fcc Au(110) deposited on cubic TiCoSb(110) by r2SCAN+rVV10 (remark: this method failed a lab check: work of separation) → work of separation 2.71 J/m²
rock-salt MgO(100) deposited on β-Mg₂Si(110) by r2SCAN+rVV10 → work of separation 0.505 J/m², shortest distance across 2.08 Å, interface dipole -1.32 eV
In0.625Ga0.375Sb/InSb on In0.625Ga0.375Sb(001) by HSE06 + spin-orbit coupling → electron barrier from the first layer into the second 0.0769 eV, hole barrier from the first layer into the second -0.0905 eV, calculated first layer's gap 0.127 eV, calculated second layer's gap 0.113 eV
Ni₂PdSi (Cmcm, No. 63) by r2SCAN+rVV10 → work of adhesion to Cu(111) by r2SCAN+rVV10 3.57 J/m²